r2SCAN+rVV10 predicts that the reaction O-AlMeCl* + NH2 → O-AlCl(CH2)* + NH3 (hydrogen abstraction by a radical; following O-H* + AlMe2Cl → O-AlMeCl* + CH4; the grafted Al is bonded to one O and one OH of the surface) on α-cristobalite SiO2(101) with 4.9 single silanols per nm² (1.63 nm² cell) (remark: charges from the smooth valence density) has a Bader charge of the reacting C atom at the transition state of -0.82 e, a Bader charge of the reacting H atom at the transition state of 0.23 e and a Bader charge of the reacting N atom at the transition state of -0.98 e.